## α-cristobalite SiO2(101) at a hydroxyl coverage of 4.9 nm⁻² (one OH per silanol Si), reaction O-H* + Ge(OEt)4 → O-Ge(OEt)3* + EtOH (first ligand exchange), 1.63 nm² cell
RPBE//r²SCAN+rVV10 results
remark: r2SCAN+rVV10 missed its lab check on barriers
activation barrier (from the adsorbed state): 1.28 eV
transition-state energy (relative to the separated reactants): 1.25 eV

## GaN(0001) with 3 F per 4 outermost Ga atoms, ligand transfer F* + Hhfac → hfac* + HF, which hands hfac to a top Ga atom (originally bonded to 3 N and 3 F), 1.40 nm² cell
ωB97M-V//r²SCAN+rVV10 results
remark: r2SCAN+rVV10 missed its lab check on barriers; a higher saddle may lie on the way; other bonds change too; the polar slab has an unscreened field
activation barrier (from the adsorbed state): 0.42 eV
reverse barrier (from the adsorbed products): 1.05 eV
overall barrier (largest rise from any state to a later one, desorption included): 1.34 eV

## (110) surface of germanium with every outermost atom terminated by a single hydrogen atom, etch step (*Ge)(*GeH)2GeH + N2O(g) → (*GeH)2GeH-O-*Ge + N2(g) (N2O inserting O into the Ge-Ge back bond), 1.36 nm² cell
HSE06-D3(BJ)//r²SCAN+rVV10 with a ωB97M-V cluster correction results
remark: r2SCAN+rVV10 missed its lab check on barriers
activation barrier (from the adsorbed state): 2.68 eV
transition-state energy (relative to the separated reactants): 2.55 eV
reverse barrier (from the adsorbed products): 5.61 eV
overall barrier (largest rise from any state to a later one, desorption included): 2.68 eV

## amorphous GeSe, reaction Ge-Ge + CH3OH → Ge-OCH3 + H-Ge of one molecule with one Ge-Ge bond, at one 2.72 Å bond picked as typical, with the attacked Ge bonded to 2 Se and 1 Ge, and the leaving Ge to 2 Se and 2 Ge at angles of 114°, 115° and 127° to the bond
r²SCAN on r²SCAN+rVV10 geometries results
remark: barely checked against measurements; a learned potential made the glass; probably about 0.2 eV too low, to judge by coupled cluster on molecules
activation barrier (from the molecule's lowest state beside the bond): 1.31 eV

## NH2/NH-terminated β-Si3N4(0001) (6.0 and 6.0 nm⁻², respectively), reaction Ga-N-H* + SiH2Cl2 → Ga-N-SiH2Cl* + HCl (next cycle's ligand exchange; following N-H* + GaMe3 → N-GaMe2* + CH4 and then N-GaMe2* + NH3 → N-GaMe(NH2)* + CH4 and then N-GaMe(NH2)* + NH3 → N-Ga(NH2)2* + CH4; the grafted Ga is bonded to one N and one NH2 of the surface), 1.50 nm² cell
r²SCAN+rVV10 results
remark: this method missed its lab check on barriers; a higher saddle may lie on the way
activation barrier (from the adsorbed state): 1.10 eV
transition-state energy (relative to the separated reactants): -0.32 eV
reverse barrier (from an intermediate): 1.05 eV
overall barrier (largest rise from any state to a later one, desorption included): 1.36 eV

## (110) surface of silicon with every outermost atom terminated by a single hydrogen atom, etch step Cl2(g) → Cl (on the site's neighbour Si) + Cl (on the site's own Si), with the surface's Si-Si parted (the first reaction of Cl2 near the Si-Si back bond of (*Si)(*SiH)2SiH), 1.25 nm² cell
HSE06-D3(BJ)//r²SCAN+rVV10 with a CCSD(T) cluster correction results
remark: r2SCAN+rVV10 missed its lab check on barriers; another bond may react more easily
activation barrier (from the adsorbed state): 1.06 eV
transition-state energy (relative to the separated reactants): 0.92 eV
reverse barrier: 3.51 eV
overall barrier (largest rise from any state to a later one): 1.06 eV

## hydrogenated amorphous silicon, with 10% H (modelled as H12Si108), reaction Si-H + NH3 → Si-NH2 + H2 of one molecule with one Si-H bond, mean over 3 typical bonds
r²SCAN+rVV10 results
remark: barely checked against measurements; a learned potential made the glass; probably about 0.2 eV too low, to judge by coupled cluster on molecules; counts from a state in which the molecule or bond has already parted; at some sites the molecule is no longer intact at the start; at some sites it includes the molecule's move from another atom, where it may react more easily
activation barrier (from the molecule's lowest state beside the bond): 0.81 eV

## (0001) surface of α-Al2O3, hydroxylated with 15.3 bridging OH per nm², reaction O-SiH(NMe2)2* + H2O → O-SiH(NMe2)(OH)* + HNMe2 (co-reactant's ligand exchange; following O-H* + SiH(NMe2)3 → O-SiH(NMe2)2* + HNMe2; the grafted Si is bonded to one O of the surface), 1.37 nm² cell
RPBE//r²SCAN+rVV10 results
remark: r2SCAN+rVV10 missed its lab check on barriers; a higher saddle may lie on the way
activation barrier (from the adsorbed state): 1.88 eV
transition-state energy (relative to the separated reactants): 1.61 eV
reverse barrier (from the adsorbed products): 2.69 eV